Computed values

transition-state theory on rev-vdW-DF2//r²SCAN+rVV10 run on amorphous SiO2 with 4.1 OH per 100 Å² of surface, reaction O-H* + HfCp2Me2 → O-Hf(C5H5)2Me* + CH4 (HfCp2Me2 = bis(cyclopentadienyl)dimethylhafnium) at a full inhibitor layer of butylphosphonic acid (bound by BuPO3H2 + OH* → PC4H10O3* + H2O; 3.4 per nm²), lateral cell area 1.45 nm², under 10 Pa of gas (remark: not checked against measurements; from a constrained structure, not a true saddle; one patch of a glass that a learned potential made; the slab has a lower form; with estimated vibrations) finished: common logarithm of the forward reaction rate coefficient (per second, from the adsorbed state) at 250 °C = -21.8